amorphous mixed oxide of indium, gallium and zinc in the atomic proportions 3:2:1, 12 Zn atoms, defect-free, quenched sample 6 | r2SCAN (remark: not checked against measurements; a learned potential made the glass) | mean initial-state Zn 1s BE shift of the 7 atoms with 4 O nearest neighbors (vs. the overall Zn mean) 0.08 eV | mean initial-state Zn 1s BE shift of the 5 atoms with 5 O nearest neighbors (vs. the overall Zn mean) -0.12 eV